Computed values

* BaLa2ZnSe5 (Pnma): r2SCAN+rVV10 net moment 0.00 μB/atom
* NiGaSi (F-43m): DFT-r2SCAN net moment 0.00 μB/atom
* lanthanum orthotellurate (La2TeO6) (P2_1): DFT-r2SCAN net moment 0.00 μB/atom
* Pt2Sn3 (P6_3/mmc): DFT-r2SCAN net moment 0.00 μB/atom
* Cs2Au2TiTe4 (P4_2/mcm): r2SCAN+rVV10 net moment 0.00 μB/atom
* Mn2Fe6GeAs7 (Pm): DFT-r2SCAN net moment 0.00 μB/atom
* Pb2Gd22O35 (P2/m): DFT-r2SCAN (remark: the magnetic order is undecided) net moment 0.24 μB/atom
* Zr2SiPSe2 (P-4m2): DFT-r2SCAN net moment 0.00 μB/atom
* HfW7 (Im-3m): DFT-PBEsol net moment 0.00 μB/atom
* Ga2N (R3m): DFT-r2SCAN net moment 0.00 μB/atom
* K2BeSiS4 (Fddd): DFT-r2SCAN net moment 0.00 μB/atom
* Ir2BiSb5 (C2/m): r2SCAN+rVV10 net moment 0.00 μB/atom